{"compound": "wurtzite zinc monoxide", "space_group": "P63mc", "system": "Li_{Zn}-Li_{Zn} complex, ground-state configuration in each charge state", "method": "HSE06 hybrid DFT", "remark": "not checked against measurements", "trap level Et − Ev (0/1−) [eV]": 0.69, "linear pressure coefficient of ε(0/-1) − E_VBM [meV/GPa]": -34, "pressure coefficient of the depth of the (0/-1) charge transition level below the conduction band edge [meV/GPa]": 50}